First-principles data

Compound & System & Theory & Result \\
\hline
gas-phase reaction Hf(CH3)2Cp2 + Si(OH)(OSiH3)3 → Hf(CH3)2Cp(OH) + Si(OSiH3)3(cyclo[CHCHCHCHCH]) & second reactant: a molecular model of a lone silanol; surface modeled: silica & ωB97X-D3(BJ) & r(Hf–O) for the bond formed in the first product 1.93 Å; Mayer bond order of the first product's new hafnium–oxygen bond 1.07; Hirshfeld charge of Hf in the first product 0.66 e; r_Si–C (new bond in product 2) 1.87 Å; Mayer bond order of the new Si-C bond in the second product 0.98; partial atomic charge (Hirshfeld) of the reaction-center Si in product 2 0.56 e \\
second transition state in the aqueous cleavage of the Hf-O bond of Hf(OSiH3)2(OH)-OSiH3 (a cluster model of a silicate of Hf) by HF2⁻ & 3 further explicit waters, etchant at 1 mol/L, a path on which the metal first binds the new group; at this point: Hf-F forms & B3LYP-D4/C-PCM & Hf–O distance to the leaving group 2.027 Å; abs(ν$_{imag}$) 120 1/cm; forming Hf–F bond distance 2.760 Å; attack angle relative to the bond to the leaving group 137 degrees \\